Calculated properties

As in place of one Cu atom 3.7 Å below the Cu(110) surface | r²SCAN+rVV10 on rescaled rev-vdW-DF2 geometries (remark: the same calculation in rev-vdW-DF2 missed its lab check on pure metals) | As-on-Cu defect formation energy E_f (chemical potentials: gas-phase AsH3 − 3/2 H2 for As, elemental solid for Cu) -0.32 eV
amorphous HfO2 with 6.7 OH per 100 Å² of surface, reaction [C5H7O2]* + HfCp2Cl2 → Cl* + [C5H7O2]Hf(C5H5)2Cl* (HfCp2Cl2 = dichlorobis(cyclopentadienyl)hafnium) at a full inhibitor layer of acetylacetone (enol) (bound by Hacac + OH* → C5H7O2* + H2O; 3.3 per nm²), less one molecule per cell,, lateral cell area 1.19 nm², under 10 Pa of gas | transition-state theory on optB88-vdW//r²SCAN+rVV10 (remark: not checked against measurements; one patch of a glass that a learned potential made; with estimated vibrations) | Arrhenius activation energy referenced to the adsorbed state at 250 °C 1.08 eV | common logarithm of the forward reaction rate coefficient (per second, from the adsorbed state) at 250 °C 3.0 | base-10 logarithm of the reverse rate coefficient in s⁻¹ at 250 °C 8.2 | log10 of the gross forward rate per site in s⁻¹ at 250 °C, not corrected for the reverse reaction -3.5
InGaZnO4 quenched into the amorphous state at 3 K ps⁻¹, Ga atom (neighbours O at 1.82, 1.82 and 1.89 Å; nearest metal In at 2.81 Å; 1.9 Å from the defect) with the most spin in its sphere at an O vacancy holding one H (charge 0; as H on metal; the missing O was bonded to 2 In, 1 Ga and 1 Zn; nearest metals Zn at 1.9 Å, Ga at 1.9 Å, In at 2.0 Å, In at 2.4 Å and Zn at 3.2 Å) | HSE06 on r²SCAN geometries (remark: not checked against measurements; a learned potential made the glass; it may ionize in a larger cell; this method's Ga and In couplings were 30 to 70% too small in two measured radicals; the isotropic part lacks core polarization; this form is never the stable one in HSE06) | ⁶⁹Ga isotropic hyperfine coupling constant 1251 MHz | smallest-magnitude principal component of the ⁶⁹Ga HFC tensor 1187 MHz | ⁶⁹Ga hyperfine principal value (intermediate in magnitude) 1189 MHz | largest-magnitude principal value of the ⁶⁹Ga hyperfine tensor 1377 MHz
Ir(PF3)2* → Ir(PF3)* + PF3* on Ir(111) | rev-vdW-DF2 (remark: this method missed its lab check; the saddle has no imaginary mode on a rigid slab) | transition-state energy relative to the adsorbed reactant 0.47 eV
quartz (SiO2) (space group P3221, #154), Cu–C complex (Cu_i–C_Si), charge 0, spin 1/2, about C2 symmetry, nucleus: Cu with 2 O at 1.78 Å and 1 C at 1.91 Å, part of the defect and with the most spin | DD-PBE0 on HSE06 geometries | ∫(ρ↑ − ρ↓) dV over the atom's Voronoi cell 0.729 electrons
gas-phase unimolecular decomposition of the SiH2(SH) cation to the SiH2 cation and neutral SH | ωB97M-V//ωB97X-D3(BJ) (remark: not checked against measurements) | D(0 K) 4.60 eV
amorphous In-Ga-O with In:Ga = 1:1, 13 non-hydroxyl O atoms (those within 4 Å of the defect) at interstitial H (charge -1; as a hydroxyl; nearest metals Ga at 2.5 Å, In at 2.6 Å, Ga at 2.8 Å, In at 3.2 Å and In at 3.3 Å) | r2SCAN (remark: not checked against measurements; a learned potential made the glass; metals trap two of the electrons, and in HSE06 such forms are almost never as stable as charge +1; without the cell's charged background, about 0.2 eV higher per unit of positive charge) | average initial-state O 1s core-level binding energy shift relative to the same atoms in the defect-free structure -0.06 eV
bilayer of α-In2Se3-type Ga2S3 (fourfold side up) on α-In2Se3-type Ga2S3 (fourfold side down) sliding from AbBcA BaCcB to AbBcA CbAaC stacking, stacking notation starts at the bottom, capitals mark anions | rev-vdW-DF2 (remark: not checked against measurements; sensitive to the choice of valence shells; a change to the β form may be easier than sliding) | sliding activation barrier Ea 15.69 meV per unit cell | activation energy per unit area for layer sliding 1.385 meV Å⁻²
adsorbate-free α-Al2O3(0001), ligand transfer O* + MoF6 → O-MoF5* + F*, which hands F to a top Al atom (originally bonded to 3 O), 1.37 nm² surface cell | RPBE//r²SCAN+rVV10 (remark: not checked against measurements) | activation barrier relative to the adsorbed state -0.19 eV | ETS relative to the separated reactants -1.34 eV | maximum energy climb along the reaction path, from any state to a later one 0.00 eV
Al3Sc (space group Pm-3m), Ru on Sc's site | r2SCAN | q_Bader(Ru) -2.97 e | μ(Ru) 0.0 μ_B | relaxation volume ΔV_rel -6.6 Å3 | closest Ru-Al contact 2.43 Å
amorphous MoO3 with 4.1 OH per nm² (a model of molybdenum's native oxide), reaction O-H* + HfCp2Cl2 → O-Hf(C5H5)Cl2* + CpH (HfCp2Cl2 = dichlorobis(cyclopentadienyl)hafnium), 1.46 nm² cell, gas at 10 Pa | transition-state theory on optB88-vdW//r²SCAN+rVV10 (remark: r2SCAN+rVV10 missed its lab check on sticking probabilities; an upper limit; from a constrained structure, not a true saddle; one patch of a glass that a learned potential made; with estimated vibrations) | common logarithm of the forward reaction rate coefficient (per second, from the adsorbed state) at 250 °C 3.4
cleavage of the Si–Sn bond by aqueous HF2⁻ in the Si(OH)3-SnH3 cluster model of SiGeSn, explicit solvation by 3 further H2O, 1 mol dm⁻³ etchant, by an associative mechanism | ωB97M-V/SMD//B3LYP-D4 (remark: this method missed its lab check) | ΔG‡ at 25 °C (maximum rise in G from the reactants or any prior minimum) 38.5 kJ/mol | lg(k/s⁻¹) per bond from Eyring theory at 25 °C and c(etchant) = 1 mol/L 6.0 | log10 of the bimolecular Eyring rate constant per bond (L mol⁻¹ s⁻¹, 25 °C, dilute limit) 6.0